Simulation summary

[r2SCAN+rVV10] Hg1 Li3 Mg2 (Amm2): bulk modulus = 33 GPa
[r²SCAN] B1 Pt3 Sr1 Zn1 (P6/mmm): density ρ = 12.67 g/cm^3, signed distance to the hull of all other phases (positive above) = -42 meV/atom, atomization energy per atom = 5.23 eV/atom, total DOS at the Fermi energy = 0.28 per eV per atom
[HSE] ellisite (Tl3AsS3) (R3m): theoretical minimum direct band gap = 1.74 eV, bandgap calculated with spin–orbit coupling (SOC) = 1.67 eV
[r2SCAN+rVV10] C4S6 (P21/c), (11-2) surface: surface energy σ = 0.21 J/m^2
[r²SCAN] Ca3 Ga1 N3 (P6₃/m): volume per atom = 16.0 Å^3/atom
[r²SCAN] Mg1 N1 Zr2 (R3̄m), La as a dilute alloying solute: solution enthalpy ΔH_sol of lanthanum = 0.67 eV, enthalpy of solution of La at saturation = 1.57 eV, change in supercell volume due to one La atom = 4.1 Å3
[r²SCAN] Au2O3 (Fdd2): E_form = -0.14 eV/atom; vs measured: formation enthalpy -12.98 kJ/mol (298 K)
[r²SCAN] Ba3 Sn2(001) surface (P4/mbm): surface energy σ = 0.55 J/m^2
[r²SCAN] Al4 Cu8 La1 (I4/mmm): total magnetic moment per atom = 0.00 μB per atom
[HSE06 with spin-orbit coupling] platinum disulfide (P3̄m1): theoretical band gap = 0.65 eV; vs measured: band gap 0.95 eV
[RPBE] Cu1 Sb3 Zr5(101̄0) surface (P6₃/mcm): adsorption energy of intact H₂ (RPBE) = -0.14 eV
[r2SCAN+D4] titanium tritelluride(102̄) surface (P2₁/m): vacuum work function = 4.56 eV
[r²SCAN] Tm2AlSi2 (Immm), (110) surface: surface energy σ = 1.34 J/m^2
[HSE] Hg2 In2 Te1 (R3̄m): theoretical band gap = 0.00 eV
[r²SCAN] lithium triniobate (P2₁/c): density ρ = 4.99 g/cm^3, signed distance to the hull of all other phases (positive above) = -14 meV/atom, atomization energy per atom = 6.50 eV/atom
[r2SCAN+rVV10] K3GdI3Br3 (R3): density ρ = 3.58 g/cm^3, signed distance to the hull of all other phases (positive above) = 60 meV/atom, atomization energy per atom = 3.41 eV/atom